Crystal	Case	Theory	Remark	Hafnium 4f7/2 core-electron binding energy shift (ΔCEBE) from the same level in the substrate [eV]	Initial-state Hf 4f7/2 chemical shift referenced to the substrate signal [eV]	Final-state contribution to the Hf 4f7/2 core-level shift relative to the substrate peak [eV]
bare monoclinic HfO2(-111)	surface Hf atom (bonded to 6 O, and to Cl of the adsorbate; 1.4 Å below the adsorbate-free surface's top heavy atom; one of 3 alike) beside the adsorbed product of the step HfCl4 → HfCl3* + Cl*, coverage 0.76 per nm²	r2SCAN ΔSCF on r2SCAN+rVV10 geometries	its lab check passed, but had no case like this; the product may have lower forms; less sure for a transition metal in a compound	0.09	0.07	0.02